Simulation summary

When interstitial H in amorphous In-Ga-Sn-Zn oxide (In:Ga:Sn:Zn = 2:1:1:2) (E$_F$ at CBM, ½H$_2$ as reference state, 145-atom structure no. 4) is calculated with HSE06 (relaxed in HSE06) (remark: a learned potential made the glass; the activation energy is too high, to judge by measurements on In-Ga-Zn oxides), the ΔE$_f$(min) + ΔE$_m$(long-range) for charge state +1 is 0.07 eV.
When amorphous indium zinc oxide (In:Zn = 1:2 in atomic ratio) with interstitial hydrogen (E$_F$ at CBM, ½H$_2$ as reference state, 156-atom structure no. 3) is calculated with DFT-HSE06 (remark: a learned potential made the glass; the activation energy is too high, to judge by measurements), the ΔE$_f$(min) + ΔE$_m$(long-range) for charge state +1 is -0.06 eV.
We ran DFT-r2SCAN on interstitial hydrogen in amorphous indium tin zinc oxide (In:Sn:Zn = 1:1:1) (E$_F$ at CBM, ½H$_2$ as reference state, 150-atom structure no. 2) (remark: a learned potential made the glass; the activation energy is too high, to judge by measurements on In-Ga-Zn oxides) and found that its ΔE$_f$(min) + ΔE$_m$(long-range) for charge state +1 is -0.30 eV.
When amorphous indium zinc oxide (In:Zn = 1:1 in atomic ratio) with interstitial hydrogen (E$_F$ at CBM, ½H$_2$ as reference state, 162-atom structure no. 4) is calculated with DFT-HSE06 (remark: a learned potential made the glass; the activation energy is too high, to judge by measurements; corrected for the glass's own relaxation), the ΔE$_f$(min) + ΔE$_m$(long-range) for charge state +1 is -0.10 eV.
When interstitial hydrogen in amorphous indium gallium zinc oxide (In:Ga:Zn = 1:1:2) (E$_F$ at CBM, ½H$_2$ as reference state, 162-atom structure no. 3) is calculated with DD-PBE0 (remark: a learned potential made the glass; the activation energy is too high, to judge by measurements), the ΔE$_f$(min) + ΔE$_m$(long-range) for charge state +1 is 0.51 eV.
When interstitial hydrogen in amorphous indium tin zinc oxide (In:Sn:Zn = 3:1:2) (E$_F$ at CBM, ½H$_2$ as reference state, 145-atom structure no. 5) is calculated with DFT-HSE06 (remark: a learned potential made the glass; the activation energy is too high, to judge by measurements on In-Ga-Zn oxides), the ΔE$_f$(min) + ΔE$_m$(long-range) for charge state +1 is -0.25 eV.
When interstitial H in amorphous SnO2 (mean over samples, Fermi level at the conduction band minimum, against ½H2) is calculated with HSE06 (relaxed in HSE06) (remark: a learned potential made the glass; the activation energy is too high, to judge by measurements on In-Ga-Zn oxides), the ΔE$_f$(min) + ΔE$_m$(long-range) for charge state +1 is -0.50 eV.
We ran HSE06 (relaxed in HSE06) on interstitial H in amorphous In2O3 (in cells of 150 atoms) (150-atom sample no. 2, Fermi level at the conduction band minimum, against ½H2) (remark: a learned potential made the glass; the activation energy is too high, to judge by measurements on In-Ga-Zn oxides) and found that its ΔE$_f$(min) + ΔE$_m$(long-range) for charge state +1 is -0.38 eV.
We ran DFT-r2SCAN on interstitial H in amorphous In-Ga-Zn oxide (In:Ga:Zn = 2:1:1) (171-atom sample no. 8, Fermi level at the conduction band minimum, against ½H2) (remark: a learned potential made the glass; the activation energy is too high, to judge by measurements) and found that its ΔE$_f$(min) + ΔE$_m$(long-range) for charge state +1 is -0.10 eV.
We ran HSE06 (relaxed in HSE06) on interstitial H in amorphous In-Si oxide (In:Si = 5:1) (155-atom sample no. 6, Fermi level at the conduction band minimum, against ½H2) (remark: a learned potential made the glass; the activation energy is too high, to judge by measurements on In-Ga-Zn oxides) and found that its ΔE$_f$(min) + ΔE$_m$(long-range) for charge state +1 is 0.18 eV.
When amorphous indium titanium oxide (In:Ti = 5:1 in atomic ratio) with interstitial hydrogen (E$_F$ at CBM, ½H$_2$ as reference state, 155-atom structure no. 4) is calculated with HSE06 (relaxed in HSE06) (remark: a learned potential made the glass; the activation energy is too high, to judge by measurements on In-Ga-Zn oxides), the ΔE$_f$(min) + ΔE$_m$(long-range) for charge state +1 is 0.39 eV.
We ran DD-PBE0 on interstitial H in amorphous Sn-Zn oxide (Sn:Zn = 1:2) (154-atom sample no. 1, Fermi level at the conduction band minimum, against ½H2) (remark: a learned potential made the glass; the activation energy is too high, to judge by measurements on In-Ga-Zn oxides) and found that its ΔE$_f$(min) + ΔE$_m$(long-range) for charge state +1 is 0.50 eV.
When interstitial hydrogen in amorphous indium silicon zinc oxide (In:Si:Zn = 3:1:2) (E$_F$ at CBM, ½H$_2$ as reference state, 145-atom structure no. 3) is calculated with HSE06 (relaxed in HSE06) (remark: a learned potential made the glass; the activation energy is too high, to judge by measurements on In-Ga-Zn oxides), the ΔE$_f$(min) + ΔE$_m$(long-range) for charge state +1 is 0.25 eV.
We ran DFT-HSE06 on amorphous indium tin oxide (In:Sn = 5:1 in atomic ratio) with interstitial hydrogen (E$_F$ at CBM, ½H$_2$ as reference state, 155-atom structure no. 3) (remark: a learned potential made the glass; the activation energy is too high, to judge by measurements on In-Ga-Zn oxides) and found that its ΔE$_f$(min) + ΔE$_m$(long-range) for charge state +1 is -0.32 eV.